1. Ru5Ge (P-3m1): optPBE-vdW density of electronic states g(E) within roughly 0.2 eV on either side of the Fermi level 1.266 states/eV per atom
2. GeNb2GaSb2 (P-4m2): r²SCAN density of electronic states g(E) within roughly 0.4 eV on either side of the Fermi level 0.354 states/eV per atom, maximum phonon frequency at Γ (simulation cell) 248.9 1/cm
3. Zr5Cd (P4/mmm): HSE06 density of electronic states g(E) within roughly 0.2 eV on either side of the Fermi level 0.927 states/eV per atom
4. ordered Zn0.25Cd0.5Hg0.25Se (Cm): Stillinger-Weber (force field) S-wave velocity of the polycrystalline material 2.096 km/s, Debye temperature (elastic) 233.6 K
5. Ba2WO4 (I4/mmm): SevenNet-l3i5 (machine-learned potential) (remark: doubtful: it relaxed to a cell whose proportions differ from the given one's by over 8%) G_Hill 35.50 GPa, Young's modulus (Voigt–Reuss–Hill average) 93.30 GPa, C11 128.2 GPa, C12 70.22 GPa, C13 51.70 GPa, C33 149.3 GPa
6. CdPb2O2I2 (C2/m): LDA heat of formation -1.2 eV atom⁻¹
7. SnZnSe2 (R3m): PET-OMat-S+D3(BJ) (machine-learned potential) atomic volume 27 Å³ per atom
8. PCl2Br (P1): LDA heat of formation -0.8 eV atom⁻¹